Computed values

formula & symmetry & system & theory & remark & result \\
\hline
TaIrAl & P-62m & - & DFT-r2SCAN & - & DOS within ~0.4 eV of E$_F$ 0.390 states/eV per atom \\
Ti2Ta2AlC3 & P3m1 & - & WC+SOC & - & DOS within ~0.4 eV of E$_F$ 0.290 states/eV per atom \\
Ti$_4$Zn & I4/mmm & - & HISS & - & DOS within ~0.4 eV of E$_F$ 0.703 states/eV per atom \\
hexagonal Ti$_3$Sn & - & vanadium substituting for Sn, 1 in 6 & DFT-PBEsol & - & DOS within ~0.4 eV of E$_F$ 1.194 states/eV per atom \\
Mo2VSe6 & Cm & neutral V interstitial, 27-atom cell & BEEF-vdW & - & DOS within ~0.4 eV of E$_F$ 0.162 states/eV per atom; electron spin polarization in an energy window around E$_F$ 39.91 %; net spin magnetic moment per cell 2.049 μ_B; maximum site-projected spin moment 2.040 μ_B \\
LaRu2GeN & Cmcm & - & DFT-HSE06 & - & DOS within ~0.4 eV of E$_F$ 0.364 states/eV per atom \\
Mg$_4$Bi$_3$ & I-43d & Ag$_{Mg}$, 12.5% Ag & DFT (LDA) & - & DOS within ~0.4 eV of E$_F$ 0.513 states/eV per atom \\
CaPdRuGe$_2$ & I-4m2 & - & rev-vdW-DF2 & - & DOS within ~0.4 eV of E$_F$ 0.418 states/eV per atom \\
Si7C3Ge4 & Cm & neutral Ge-on-Si antisite (site 3 of 7), 42-atom cell & DFT-PBEsol & - & DOS within ~0.4 eV of E$_F$ 0.116 states/eV per atom \\
NbW$_3$S$_2$Se$_6$ & Imm2 & Al$_{W}$ (next to 6 Se), 1 in 6 & optB88-vdW & - & DOS within ~0.4 eV of E$_F$ 0.536 states/eV per atom \\
Ta2VSi2 & P4/mbm & - & DFT-PBEsol & - & DOS within ~0.4 eV of E$_F$ 0.639 states/eV per atom \\
Na6CdGe2 & C2/m & - & r²SCAN+SOC & - & DOS within ~0.4 eV of E$_F$ 0.125 states/eV per atom \\
CoAl$_3$ & P-1 & - & BLYP & - & DOS within ~0.4 eV of E$_F$ 0.273 states/eV per atom \\
211 MAX phase Ti$_2$AlC & - & O$_{C}$, 1 in 8 & DFT-HSE06 & - & DOS within ~0.4 eV of E$_F$ 0.292 states/eV per atom \\
Y$_8$As$_3$PS$_4$ & R-3m & As$_{S}^{0}$ (site 1 of 2), 32-atom cell & DFT-HSE06 & - & DOS within ~0.4 eV of E$_F$ 0.261 states/eV per atom \\
Hf2TaGe6 & C222 & neutral Hf vacancy, 36-atom cell & DFT-r2SCAN & - & DOS within ~0.4 eV of E$_F$ 0.317 states/eV per atom \\
TaCu2 & P6/mmm & Hf substituting for Ta, 1 in 12 & r²SCAN+SOC & - & DOS within ~0.4 eV of E$_F$ 0.305 states/eV per atom \\
Ti4Co3IrRh4 & P2/c & - & DFT-PBEsol & - & DOS within ~0.4 eV of E$_F$ 0.857 states/eV per atom; mixing energy relative to TiIrRh and TiCoRh in the P2/c structure -5.927 meV atom⁻¹ \\
Sc3PdCu8 & P3m1 & - & r²SCAN+SOC & - & DOS within ~0.4 eV of E$_F$ 0.575 states/eV per atom \\
Pd5CuAs & P4/mmm & neutral Cu-on-Pd antisite (12-fold site), 28-atom cell & r²SCAN-L & - & DOS within ~0.4 eV of E$_F$ 0.537 states/eV per atom \\
ordered YAs$_{0.5}$Sb$_{0.5}$ & R-3m & - & DFT-PBEsol & - & DOS within ~0.4 eV of E$_F$ 0.172 states/eV per atom \\
B8 AlAs & - & N$_{As}$, 1 in 24 & DFT-r2SCAN & doubtful & DOS within ~0.4 eV of E$_F$ 0.182 states/eV per atom \\
Zr$_3$CuAl$_3$Ge$_2$ & P-62m & Al$_{Ge}^{0}$, 27-atom cell & HISS & - & DOS within ~0.4 eV of E$_F$ 0.246 states/eV per atom \\
MoNiCu & P-6m2 & V$_{Ni}^{0}$, 36-atom cell & DFT (LDA) & - & DOS within ~0.4 eV of E$_F$ 0.502 states/eV per atom \\